Calculated properties

ordered W0.5Mo0.5O3 in Pm, monoclinic, freestanding sheet, N = 2 layers / SCAN (remark: doubtful) / EA 7.14 eV
C2HfSi(11-20) surface in P3m1, trigonal, slab thickness = 5.0 Å / r2SCAN / EA 3.07 eV
CHf4N3 in Cmmm, orthorhombic, neutral V_C defect, periodic cell with 32 atoms / rev-vdW-DF2 / density of states within about 0.4 eV of the Fermi energy 0.282 states/eV per atom
MgCdHgTe3 in Imm2 / PET-OMAD-S (machine-learned potential) / V/N 34.1 Å^3/atom